Within r2SCAN meta-GGA, a (211) slab of ScN (scandium nitride) in Fm-3m (Sc atom nearest the vacuum, 15.6 Å slab cut between atomic layers separated by 0.92 Å, top and bottom both ending in Sc and N, positions optimized in the 1×1 cell) (remark: may depend on the slab's thickness) is found to have an outward displacement from the bulk site of 0.45 Å, a lateral displacement from the bulk site of 2.03 Å, a Bader charge of 1.61 e and a shortest Sc-N distance of 1.961 Å.

Within DFT (PBEsol), a 5-atom niobium cluster adsorbed on the α-cristobalite SiO₂(101) surface bearing 2.4 trimethylsiloxy and 2.4 OH groups per nm² (lowest-energy geometry found, no chemical reaction with the support) (remark: the same calculation in r2SCAN+rVV10 missed its lab check; may include a change of the surface itself; an atom lies within the surface; rests on an intact structure that is metastable against reacting with the surface) is found to have an energy per atom relative to the bulk metal of 2.91 eV.

Within RPBE//rev-vdW-DF2, the reaction Si2H6* → 2 SiH3* on Co/Si-terminated CoSi(100) precovered with 1.9 (Cp) per nm² (lateral cell area: 1.56 nm²) is found to have a reverse activation barrier from the separately adsorbed products of 0.94 eV and an energy of the transition state relative to the gas-phase reactant of -0.53 eV.

Within CCSD(T)//ωB97X-D3(BJ), SiF₄ + GeH₄ → SiHF₃ + GeH₃F (gas-phase ligand exchange) (remark: not checked against measurements; its basis overbinds saddles with such heavy atoms, so the barrier is probably too low) is found to have an activation enthalpy at 298 K (from separated reactants, singlet path) of 207.7 kJ/mol.

Interstitial Cu in 4H-SiC in P63mc (4H polytype, charge +1) was studied in PBEsol (partly with r2SCAN force constants) + T-matrix (remark: not checked against measurements; the defect's scattering is probably a little low; a charged defect's resonance can depend on the cell's size; from a small supercell, whose images affect the defect strongly), where its lowest resonant phonon-scattering frequency (sharp or broad, from the scattering phase shifts) equals 4.8 THz.

Within r2SCAN+rVV10, a gain peak (mostly the bend of CH bonded to two C and Ru) in the infrared difference spectrum (after less before, reacting groups only, field normal to the surface, 20 cm-1 line width) of the step O-H* + Ru(EtCp)2 → O-Ru(EtCp)* + EtCpH on hydroxylated α-Al₂O₃(0001) (15.3 bridging OH/nm²) (A_cell = 1.4 nm²) (remark: not checked against measurements; the product may have lower forms) is found to have an infrared intensity gained (per cell, as that of one line of the same height) of 2.0 km/mol.

The etch step (*Ge)(*GeH)2GeH + N2O(g) → (*GeH)2GeH-O-*Ge + N2(g) (N2O inserting O into the Ge-Ge back bond) on H-Ge(110) surface with each top Ge atom singly terminated (1.36 nm² slab model) was studied in transition-state theory on HSE06-D3(BJ)//r2SCAN+rVV10 (remark: r2SCAN+rVV10 missed its lab check on barriers), where its log10 of the rate of crossing the barrier in s⁻¹ (from the gas at 1 Torr, per free site, 25 °C) equals -37.1, its log10 of the rate of crossing the barrier in s⁻¹ (from the gas at 1 Torr, per free site, 250 °C) equals -19.6, its log10 of the rate of crossing the barrier in s⁻¹ (from the gas at 1 Torr, per free site, 600 °C) equals -10.1, its log10 of the rate constant of crossing the barrier in s⁻¹ (from the adsorbed state, 25 °C) equals -30.0 and its log10 of the rate constant of crossing the barrier in s⁻¹ (from the adsorbed state, 250 °C) equals -11.8.

A complex of Hf-site Nb and an O monovacancy in monoclinic hafnium oxide in P2₁/c (charge 0, spin 1/2, on the O site with 4 Hf at a mean 2.20 Å, about C1 symmetry, nucleus: Hf with 7 O at 2.04 to 2.24 Å, 3.4 Å from the atom with the most spin) was studied in r2SCAN on HSE06 geometries, where its net spin on the atom (in its Voronoi cell) equals 0.006 electrons.

Within r2SCAN meta-GGA, Ga-site Pt in ordered Ga₀.₂₅Al₀.₇₅P in P-43m (ordered alloy) (remark: the spin is unsure) is found to have a unpaired electrons (charge +2) of 1, a unpaired electrons (charge -2) of 1, a local moment on the Pt atom (charge +2, in its PAW sphere) of 0.25 μB and a local moment on the Pt atom (charge -2, in its PAW sphere) of 0.35 μB.

Within r2SCAN meta-GGA, an O atom (bonded to 3 In and 1 Ga; 3.68 Å from the defect) at interstitial H (charge -1; as a hydroxyl; nearest metals Ga at 2.4 Å, In at 2.8 Å, In at 3.0 Å, In at 3.2 Å and Ga at 3.2 Å) in a-InGaZnO (In:Ga:Zn = 3:2:1) (remark: such values missed their lab check; a learned potential made the glass; it may ionize in a larger cell; metals trap two of the electrons, and in HSE06 such forms are almost never as stable as charge +1; includes a lasting rearrangement of the glass) is found to have a quadrupole coupling C_Q of ¹⁷O of 2.28 MHz and a field-gradient asymmetry η of 0.14.

Within HSE06 on r2SCAN+rVV10 geometries, a Pca2_1 Hf₀.₅Zr₀.₅O₂ (100) slab in vacuum (6 cation layers) (spontaneous polarization along c, Hf/Zr/Hf/Zr plane sequence, top and bottom surfaces each with 2 H₂O added per 26 Å²) (remark: not checked against measurements; the bare film is only metastable; sensitive to the arrangement of H) is found to have a change in ionisation energy from the bare film (from the bulk band edge, mean of both faces) of -1.65 eV.

Hf on Si's site in GeSi3 in P-4m2 (an ordered alloy, on the 2g site with 2 Si + 2 Ge neighbours at a mean 2.38 Å, in the growth that favours it most, with chemical potentials relative to the elements of -1.72 eV for Hf and 0 eV for Si) was studied in r2SCAN with HSE06 band edges (remark: the defect may not keep this charge in a larger cell; not checked against measurements), where its formation energy with Fermi level at valence band top (charge -2) equals 6.69 eV.

gaseous InH2(SMe) (name: dihydrido(methanethiolato)indium) was studied in G0W0@ωB97X-D3(BJ)//ωB97X-D3(BJ) (remark: not checked against measurements), where its binding energy of occupied level 8 (counted from the highest, with levels of like energy grouped) equals 19.8 eV, its binding energy of occupied level 9 (counted from the highest, with levels of like energy grouped) equals 24.0 eV, its binding energy of occupied level 10 (counted from the highest, with levels of like energy grouped) equals 24.7 eV and its binding energy of occupied level 11 (counted from the highest, with levels of like energy grouped) equals 24.7 eV.

Within PBE0-D3(BJ)//ωB97X-D3(BJ), the gas-phase dissociative electron attachment e⁻ + MgH(NEt2) → Mg(NEt2) + H⁻ (remark: not checked against measurements) is found to have a thermochemical threshold energy at 0 K of 2.25 eV.

Within r2SCAN with semicore states, an In atom (bonded to 4 O at 2.04 to 2.10 Å) in amorphous In₂O₃ (undefected host, quenched structure no. 5) (remark: such values missed their lab check, which had only other elements; a learned potential made the glass) is found to have a quadrupole coupling C_Q of ¹¹⁵In of 279 MHz.

gaseous Y(NMe2)3 (name: tris(dimethylamido)yttrium) was studied in binary-encounter-Bethe (BEB) theory on Hartree-Fock orbitals with an ωB97M-V threshold (remark: not checked against measurements), where its peak total electron-impact ionization cross section equals 28.2 Å² and its electron energy at the peak of the ionization cross section equals 75 eV.

Within optB88-vdW//rev-vdW-DF2, chd adsorbed on Ru(0001) precovered with 11.8 F per nm² (1.02 nm² cell, chd: 1,3-cyclohexadiene) (remark: the same calculation in rev-vdW-DF2 missed its lab check on clean surfaces; includes a transfer of charge that depends on the cell, and is probably overstated; it binds differently on the clean surface) is found to have a change in adsorption energy from the clean surface (positive if weaker) of 0.92 eV.

Within rev-vdW-DF2//r2SCAN+rVV10, the etch step HCl(g) → Cl (on 1 Si) + H (on 1 N) (HCl splitting its H-Cl bond, starting over Si and N) on bare β-Si3N4(10-10) (1.32 nm² cell) (remark: not checked against measurements) is found to have a reaction energy (from the separated reactants to the product) of -3.97 eV.

the reactant complex of the gas-phase abstraction Co(Me-amd)2 + H → Co(CH3NC(CH2)NCH3)(Me-amd) + H2 (quintet; Me-amd: N,N'-dimethylacetamidinate) was studied in r2SCAN-D4//ωB97X-D3(BJ) (remark: not checked against measurements), where its enthalpy at 298 K relative to the separated reactants equals -7.0 kJ/mol.

Within r2SCAN+rVV10 with HSE06 band edges, interstitial Pd in Al2SbAs in P-4m2 (an ordered alloy) (remark: a lower state may be missing; spin-orbit coupling matters here, and is left out; less sure for a partly filled d or f shell) is found to have a transition level above valence band (+1/0) of 0.38 eV and a transition level below conduction band (+1/0) of 0.96 eV.

Within r2SCAN-D4//ωB97X-D3(BJ), the gas-phase reaction Zr(N(CH3)2)4 + C6H5OH → Zr(OC6H5)(N(CH3)2)3 + HN(CH3)2 (second reactant: a molecular model of a phenolic hydroxyl; surface modeled: an oxidised carbon mask, or a resist) (remark: not checked against measurements) is found to have a reaction enthalpy at 298 K of -81.7 kJ/mol.

Within r2SCAN ΔSCF, a complex of Si-site Al and an O-on-N antisite in sinoite (disilicon dinitride oxide) (charge 0, atom: Al with 2 O at 1.69 to 1.88 Å and 2 N at 1.80 to 1.81 Å, part of the defect) (remark: such values missed their lab check, which had only other elements) is found to have a core-level Al 2p binding-energy shift (relative to Al on Si's site at charge -1) of 1.57 eV, an initial-state part of the Al 2p shift (relative to Al on Si's site at charge -1) of 1.47 eV and a final-state (screening) part of the Al 2p shift (relative to Al on Si's site at charge -1) of 0.10 eV.

Zr-site La in monoclinic zirconia (spin state with total moment 1 μB for defect charge 0 and 0 μB for defect charge -1) was studied in DD-r2SCAN (remark: the same atoms are lower as another defect), where its transition level above valence band (0/-1) equals 1.14 eV and its transition level below conduction band (0/-1) equals 4.87 eV.

the reaction Ir(cod)(Cp)* → Ir(cyclo[CCH2CH2CHCHCH2CH2CH])(Cp)* + H* on Ir(111) precovered with 7.4 O per nm² (1.61 nm² cell, cod: 1,5-cyclooctadiene) was studied in harmonic transition-state theory on optB88-vdW//rev-vdW-DF2 (remark: the same calculation in rev-vdW-DF2 missed its lab check on clean surfaces' barriers; the barrier may be too high, as the path starts above the reactants' lowest state; any barrier to entering the layer is left out; may be too fast, as any rise to the separated fragments isn't counted), where its log10 of the reaction probability per collision from the gas (300 °C, if the layer doesn't block it) equals -2.3.